Computed values

Task: estimate the r2SCAN result for an Na atom dissolved interstitially in amorphous Ru80P20 (largest-void insertion with ionic relaxation, mean of the per-site values) (remark: a learned potential made the glass).
Answer: Bader charge of Na (at rest) 0.76 e, Bader volume of Na (at rest) 6.5 Å³, magnetic moment of Na (at rest) 0 μB and distance from Na to its nearest atom (at rest) 2.57 Å

Task: estimate the r2SCAN result for Na diffusing interstitially in diniobium nitride (Nb2N) [P-31m].
Answer: Bader charge of Na (in the lowest state) 0.66 e, magnetic moment of Na (in the lowest state) 0 μB, relaxation volume (in the lowest state) 11.8 Å³, shortest Na-Nb distance (in the lowest state) 2.31 Å and shortest Na-N distance (in the lowest state) 2.46 Å

Q: What does r2SCAN give for Na substituting for Ta in amorphous Ir45Ta55 (average over sites) (remark: a learned potential made the glass)?
A: The Bader charge of Na is 0.72 e, the Bader volume of Na is 6.3 Å³, the magnetic moment of Na is 0 μB and the distance from Na to its nearest atom is 2.62 Å.